First-principles data

C$_{12}$H$_{8}$O$_{14}$Sr$_{2}$ (P$\bar{1}$) was studied in r2SCAN+rVV10, where its energy spacing of the two uppermost valence bands equals 0.14 eV.